Yb3Co2H12 (P-3m1); r2SCAN; shortest Co–H bond length: 1.54 Å; shortest Yb–H bond length: 2.29 Å
orthorhombic NbAg3Te2S2 (Cmm2); r2SCAN+rVV10; average Bader volume of Ag: 23.2 Å3; average Bader volume of Nb: 15.2 Å3; average Bader volume of Te: 41.9 Å3; average Bader volume of S: 29.7 Å3
orthorhombic Ir5W (Cmmm); r2SCAN; 44 component of the elastic stiffness tensor in Voigt notation: 254 GPa; 55 component of the elastic stiffness tensor in Voigt notation: 286 GPa; 66 component of the elastic stiffness tensor in Voigt notation: 252 GPa
monoclinic C11H14ClNO2 (P21); r2SCAN+rVV10; K_0: 12 GPa
tetragonal Ni6NbTe2 (I4mm); r2SCAN; shortest Ni–Te bond length: 2.51 Å; shortest Nb–Ni bond length: 2.55 Å; closest Ni–Ni contact distance: 2.56 Å
tetragonal Ir4LaCaSi4 (P4/mmm); r2SCAN; volume: 17 Å³ per atom
tetragonal CoFe2Ti3 (P4/mmm); r2SCAN; plasma energy: 4.39 eV; root-mean-square Fermi velocity: 4.62 ×10⁵ m/s; bulk resistivity × electron mean free path: 12.5 ×10⁻¹⁶ Ω m²; smallest principal plasma frequency: 4.33 eV; highest plasma frequency ω_p in any direction: 4.51 eV; resistivity scaling figure of merit ρλ for the best axis: 12.4 ×10⁻¹⁶ Ω m²
cubic Co3V (Pm-3m); r2SCAN; interband part of Im ε(ω) at a photon energy of 3 eV: 33; interband part of Im ε(ω) at a photon energy of 5 eV: 5.9